DFT results

rhombohedral GeBi2Te4 in R-3m, W incorporated on the Bi sublattice, 1 of 8 replaced | rVV10 | net spin moment of the cell 3 μB | largest spin moment on one atom 1.882 μB